Sc2Pd9Pt in P4/mmm; r2SCAN; Sc-3d N(EF) per eV per Sc atom: 0.20; Pd-4d N(EF) per eV per Pd atom: 0.66; Pt-5d N(EF) per eV per Pt atom: 0.85
Y-Au-Zn compound Y3AuZn8 in R3m; r2SCAN; density of states at the Fermi level: 0.43 per eV per atom